TiPt4Ni3Si8 (space group Pm), neutral Ti-on-Ni antisite (site 2 of 3), 32-atom cell; AM05; D(E) averaged from about 0.4 eV below to about 0.4 eV above EF 0.443 states/eV per atom
FeSb2O6, (100)-cut slab, around 9 angstroms thick, outermost oxygen swapped out for sulfur; HISS (remark: doubtful: this k-mesh is coarse for a metal); E_vac − E_VBM 6.6 eV